First-principles data

With HSE06, we obtain for the $\mathrm{Mg_{Al}}$–$\mathrm{Mg_{Al}}$ center in α-alumina (#167) (in its lowest form at each charge) (remark: the supercell may bias an open shell's anisotropy; not checked against measurements) a strain derivative of the formation energy in charge state 0 under tensile biaxial strain in the (001) plane of -264 meV/%, a strain derivative of the defect formation energy for uniaxial stress along [100] (tensile strain positive), charge state 0, minimum over defect orientations of -112 meV/% and a maximum ∂E$_{form}$/∂ε over orientations, uniaxial tension along [100] with lateral relaxation, charge state 0 of -59 meV/%.